DFT results

crystal, space group, case, experimental value, functional, remark, result
CaCO3, P-1, "(001) surface, 6.2 Å film", CaCO3 (R-3c): surface energy 0.23 J/m² (experimental), r2SCAN+rVV10, doubtful, surface energy 0.53 J/m2
MnGaSi, I4/mmm, "(001) surface, 9.2 Å film", -, PET-OMat-S (machine-learned potential), -, surface energy 0.75 J/m2
Co5NiPt4, Cmmm, -, -, PET-OMat-S (machine-learned potential), -, bulk modulus 154 GPa
As2B8Bi3P2Sb, Pm, -, -, HSE06 hybrid DFT, -, theoretical band gap 0.77 eV